DFT results

Compound & Space group & System & experimental value & Method & Remark & Ionization potential [eV] \\
\hline
polar orthorhombic hafnium dioxide (100) surface & Pca2$_{1}$ & 5.2 Å slab & - & HSEsol & - & 8.58 \\
MgO & Fm-3m & (001) surface, 8.3 Å film & MgO (Fm-3m): ionisation energy 9.1 eV (UPS) & DFT (LDA) & - & 5.51 \\
AlN & F-43m & (110) surface, 15.5 Å film & AlN (P63mc): ionisation energy 9.5 eV (air-exposed epitaxial film, unchanged after sputter and anneal, synchrotron ARUPS) & DFT-r2SCAN & - & 5.84 \\
trigonal InGaAlAs$_{3}$ (11$\bar{2}$0) surface & P3m1 & 6.2 Å slab & - & DFT-PBE & - & 5.11 \\
4H-lead diiodide & P6$_{3}$mc & two-dimensional crystal, 2-layer & - & PBE+D3(BJ) & - & 6.25 \\
Al$_{2}$SeS & - & neutral missing Se atom (VSe) in a sheet, 36-atom supercell & - & revPBE+D3(BJ) & doubtful & 5.67 \\
BN & - & Si substituting for B in a sheet, 6.25% Si & - & DFT-PBEsol & - & 4.52 \\
GaAlAs2 & Pmn21 & (110) surface, 3.6 Å film & - & DFT-PBEsol & - & 5.05 \\
monoclinic ZnSiS$_{3}$ (010) surface & Cc & 5.6 Å slab & - & HSE06@PBE & - & 7.13 \\
Bi$_{2}$OS$_{2}$ & - & neutral missing O atom (VO) in a sheet, 20-atom supercell & - & DFT-PBE & - & 4.29 \\
Bi$_{4}$Sb$_{2}$Te$_{9}$ & - & neutral antisite Bi on the Sb sublattice (BiSb) in a sheet, 30-atom supercell & - & DFT-HSE06 & - & 5.59 \\
MgZnO2 & Pmn21 & (100) surface, 9.9 Å film & - & DFT (LDA) & - & 6.12 \\
rhombohedral Li$_{2}$HCl (11$\bar{2}$0) surface & R$\bar{3}$m & 15.0 Å slab & - & DFT-PBEsol & - & 5.45 \\
monoclinic InScO$_{3}$ (100) surface & C2/m & 17.2 Å slab & - & DFT-PBEsol & - & 6.20 \\
In4AlAs2Sb3 & R3m & (11-20) surface, 9.0 Å film & - & DFT-r2SCAN & - & 4.98 \\
Rh2O3 & R-3c & (0001) surface, 7.0 Å film & - & DFT-PBE & - & 4.89 \\
rhombohedral MgGeSi$_{2}$O$_{6}$ & R3 & two-dimensional crystal, 1L nanosheet & - & HSE06@PBE & doubtful & 5.35 \\
YScAlN3 & P3m1 & (11-20) surface, 6.4 Å film & - & DFT-PBEsol & - & 3.41 \\
monoclinic WMoTe$_{4}$ & C2/m & two-dimensional crystal, 1L nanosheet & - & rev-vdW-DF2 & - & 5.00 \\
SrCa$_{2}$F$_{6}$ & - & (110) slab, film thickness ~10 Å, {111}-oriented with respect to the parent cubic axes, H in place of the outermost F & - & PBE0@PBE & - & 7.00 \\
rhombohedral GaAlPSb (11$\bar{2}$0) surface & R3m & 8.2 Å slab & - & DFT-PBE & - & 5.02 \\
In3GaP2As2 & Cm & (010) surface, 8.3 Å film & - & MS2 & - & 5.28 \\
BiSbSeTe$_{2}$ & - & two-dimensional crystal & - & PW91 & - & 5.27 \\
ilmenite-type zinc metatitanate (0001) surface & - & 13.8 Å slab & - & DFT-r2SCAN & - & 6.59 \\